At the r2SCAN+rVV10 level, smithite (AgAsS2) shows a net spin moment of 0.0 μ_B/atom.
At the DFT-r2SCAN level, tetragonal BeAl2SiN4 (No. 121) shows a K_0 of 219 GPa.
At the r2SCAN, from the optical spectrum level, MgZrTi2N4 (P4/mmm) shows a free-carrier plasma frequency ω_p of 5.53 eV.
According to strained cells' stresses (r2SCAN+rVV10), tetragonal CuBeAuSiTe4 (No. 82) (temperature: 600, bands: hse06, carriers: electrons, doping: 19) has a longitudinal (P-wave) modulus fed into AMSET of 99 GPa.